gaseous V(NCO)4, name: tetrakis(isocyanato)vanadium by ωB97M-V//ωB97X-D3(BJ) -> V 3d contribution to the hole orbital after ionisation without geometry relaxation 63 %, N 2p contribution to the hole orbital after ionisation without geometry relaxation 18 %, O 2p contribution to the hole orbital after ionisation without geometry relaxation 9 %, C 2p contribution to the hole orbital after ionisation without geometry relaxation 7 %, RMS radius of the orbital vacated by vertical ionization 1.8 angstrom